[harmonic transition-state theory on RPBE//rev-vdW-DF2] MoO2Br2(a) → MoOBr2(a) + O(a) on the Mo(110) surface with a preadsorbed boron density of 23.2 atoms/nm², 1.12 nm² surface supercell (remark: a ligand has nearly left the adsorbed molecule; may be too fast, as any rise to the separated fragments isn't counted): log10 k_fwd (s⁻¹) at 200 °C = 11.0, log10 k_fwd (s⁻¹) at 300 °C = 11.3, log10 k_fwd (s⁻¹) at 400 °C = 11.5
[harmonic transition-state theory on RPBE//rev-vdW-DF2] reaction Ir(MeCp)(chd)* → Ir(chd)* + (MeCp)* on Ir(111) precovered with 5.6 CO per nm², 1.61 nm² cell, chd: 1,3-cyclohexadiene (remark: includes a transfer of charge that depends on the cell, and is probably overstated; DFT didn't follow the whole path; the reactant is unbound in this method, so this means little): log10 k_fwd (s⁻¹) at 200 °C = -5.1, log10 k_fwd (s⁻¹) at 300 °C = -2.1, log10 k_fwd (s⁻¹) at 400 °C = 0.1
[harmonic transition-state theory on optB88-vdW//rev-vdW-DF2] the reaction Rh(EtCp)(chd)* → Rh(cyclo[CH2CHCHCHCHCH])(EtCp)* + H* on Rh(211) precovered with 1.1 (EtCp) per nm², 1.78 nm² cell, chd: 1,3-cyclohexadiene (remark: the same calculation in rev-vdW-DF2 missed its lab check on clean surfaces' barriers; an adsorbate's ring lies on the surface, and has nearly left its metal; may be too fast, as any rise to the separated fragments isn't counted): log10 k_fwd (s⁻¹) at 200 °C = 7.8, log10 k_fwd (s⁻¹) at 300 °C = 8.8, log10 k_fwd (s⁻¹) at 400 °C = 9.6
[harmonic transition-state theory on optB88-vdW//rev-vdW-DF2] reaction Ru(C2H5)Cp(CO)2* → RuCp(CO)2* + C2H5* on Ru(10-11) (remark: the same calculation in rev-vdW-DF2 missed its lab check on barriers): log10 k_fwd (s⁻¹) at 200 °C = 4.9, log10 k_fwd (s⁻¹) at 300 °C = 6.6, log10 k_fwd (s⁻¹) at 400 °C = 7.7, log10 of the reverse rate coefficient in s⁻¹ per surface site at 300 °C, for unit coverages of the reacting species = -4.9
[harmonic transition-state theory on optB88-vdW//rev-vdW-DF2] reaction Co(tmeda)Cl2* → Co(CH3N(CH3)CH2CHN(CH3)CH3)Cl2* + H* on Si-terminated CoSi2(111) precovered with 6.1 Co per nm², 1.49 nm² cell, tmeda: tetramethylethylenediamine (remark: the same calculation in rev-vdW-DF2 missed its lab check on clean surfaces' barriers; an adsorbed state may be short-lived; the barrier may be too high, as the path starts above the reactants' lowest state; may be too fast, as any rise to the separated fragments isn't counted): log10 k_fwd (s⁻¹) at 200 °C = -1.4, log10 k_fwd (s⁻¹) at 300 °C = 0.9, log10 k_fwd (s⁻¹) at 400 °C = 2.5